{"compound": "LuScSi2O7", "space_group": "C2", "method": "GGA-PBEsol", "E_f [eV per atom]": -3.3}
{"compound": "ilmenite-type LiTaO3", "method": "revPBE", "relative total energy (C2/c phase taken as zero) [meV/atom]": 1.46}